Relaxed structures from a DFT study of the aqueous cleavage of the Y-O bond of YCl2(H2O)-OY(OH)2(H2O) (a cluster model of Y2O3) by H2O2 (keeping its O-O bond); 3 further explicit waters

They can include metastable forms and fragments. Learned potentials proposed many of the starting structures.

An intermediate (2 Cl, 14 H, 10 O and 2 Y atoms, singlet), relaxed in B3LYP-D4 in a continuum of water:
28
pbc="F F F"
O -0.952 -1.451 -0.998
Y 1.142 -0.731 -0.725
O 1.83 -1.481 -2.928
O 0.517 1.121 -2.131
O 0.435 0.406 1.092
Y -1.669 1.24 1.241
O 3.164 0.628 -0.711
Cl -4.139 1.873 2.028
Cl -0.605 3.638 1.726
O -1.672 1.839 -0.929
O -2.51 0.629 -0.915
O -1.39 0.816 3.636
O 2.21 -2.366 0.098
O -2.121 -1.15 1.36
H -1.187 -2.165 -1.606
H -1.691 -1.486 0.516
H -0.334 1.485 -1.716
H 1.126 1.87 -2.212
H 1.368 -1.163 -3.721
H 3.075 1.594 -0.687
H 3.856 0.414 -0.065
H 2.016 -2.42 -3.088
H -0.733 0.14 3.871
H 1.117 0.912 1.557
H 2.899 -3.03 0.204
H -2.183 0.597 4.152
H -1.893 -0.153 -1.138
H -1.677 -1.606 2.091

An intermediate (2 Cl, 14 H, 10 O and 2 Y atoms, singlet), relaxed in B3LYP-D4 in a continuum of water:
28
pbc="F F F"
O -0.803 -1.633 -1.162
Y 1.229 -0.781 -0.809
O -1.576 1.3 3.062
O 0.707 0.88 -2.416
O 0.41 0.72 0.701
Y -1.76 1.35 0.625
O 3.257 0.477 -0.278
Cl -0.963 3.889 0.813
Cl -4.329 1.835 1.184
O -1.647 1.606 -1.612
O -2.432 0.372 -1.455
O 1.537 -2.175 1.127
O 2.505 -1.995 -2
O -2.003 -1.019 1.104
H -0.973 -2.442 -1.663
H -1.561 -1.457 0.314
H 0.698 0.633 -3.353
H -0.229 1.208 -2.189
H -2.192 1.832 3.59
H 4.021 0.44 -0.875
H 3.202 1.397 0.023
H -0.697 1.473 3.436
H 0.862 -2.109 1.823
H 1.018 1.4 1.022
H 3.324 -2.348 -2.364
H 1.691 -3.125 0.999
H -1.775 -0.404 -1.536
H -1.522 -1.324 1.888

An intermediate (2 Cl, 14 H, 10 O and 2 Y atoms, singlet), relaxed in B3LYP-D4 in a continuum of water:
28
pbc="F F F"
O 2.761 -0.25 -2.134
Y 1.328 -0.725 -0.665
O 0.157 -1.697 1.181
O 1.972 -3.065 -0.797
O 0.539 1.274 0.002
Y -1.506 1.705 0.825
O -1.47 3.387 -0.901
Cl -0.467 2.999 2.887
Cl -3.967 2.692 1.121
O -2.32 0.193 -0.855
O -3.144 -0.852 -0.282
O 3.048 -0.566 1.06
O -0.516 -1.045 -1.907
O -1.832 -0.207 1.896
H 3.502 -0.182 -2.743
H -0.153 -2.61 1.087
H 2.851 -3.284 -1.145
H 1.843 -3.641 -0.026
H -2.098 4.125 -0.951
H -0.643 3.703 -1.297
H 3.764 0.074 0.918
H -0.638 -1.156 1.517
H 2.759 -0.431 1.977
H 1.177 2.001 0.015
H -1.496 -0.379 -1.387
H -0.512 -0.923 -2.867
H -2.807 -0.84 0.661
H -2.131 -0.298 2.811

The products' complex (2 Cl, 14 H, 10 O and 2 Y atoms, singlet), relaxed in B3LYP-D4 in a continuum of water:
28
pbc="F F F"
O -0.681 -1.486 -1.267
Y 1.371 -0.755 -1.689
O 2.321 -1.146 -3.563
O 0.419 1.303 -2.336
O 2.177 0.163 0.115
Y -1.794 1.158 1.279
O 0.52 1.608 1.412
Cl -4.228 0.491 2.1
Cl -2.042 3.755 1.798
O -1.7 1.639 -0.904
O -2.445 0.371 -0.883
O -1.321 0.864 3.651
O 2.291 -2.84 -0.888
O -0.949 -1.062 1.303
H -1.05 -2.298 -1.642
H -0.796 -1.373 0.354
H 0.2 1.433 -3.271
H -0.436 1.471 -1.809
H 1.213 1.043 0.897
H 0.787 2.533 1.31
H -2.028 0.993 4.303
H 3.247 -1.149 -3.837
H -0.544 1.322 4.011
H 3.102 0.313 0.351
H 2.055 -3.133 0.008
H 2.209 -3.627 -1.45
H -1.765 -0.347 -1.148
H -0.134 -1.243 1.795

The reactants' complex (2 Cl, 14 H, 10 O and 2 Y atoms, singlet), relaxed in B3LYP-D4 in a continuum of water:
28
pbc="F F F"
O 2.736 -1.019 -1.703
Y 0.846 -0.926 -0.805
O -1.388 -1.24 0.007
O 1.4 -1.819 1.29
O 0.883 1.155 0.122
Y -0.316 1.611 2.044
O 0.638 -0.099 2.992
Cl -1.955 1.989 4.114
Cl 0.933 3.92 2.266
O -0.547 2.887 -1.353
O -1.664 2.01 -1.619
O 0.352 -3.147 -1.604
O -0.388 -0.082 -2.65
O -2.084 1.157 0.762
H 3.572 -1.204 -2.139
H -1.516 -1.871 0.731
H 0.39 -0.436 3.864
H 2.324 -2.064 1.452
H 1.789 1.498 0.171
H 1.123 -1.167 2.045
H 0.091 2.278 -0.875
H -1.765 -0.357 0.329
H 0.848 -3.522 -2.35
H -0.569 -3.426 -1.729
H 0.113 0.202 -3.43
H -0.931 0.707 -2.362
H -1.935 1.695 -0.678
H -2.979 1.269 1.11
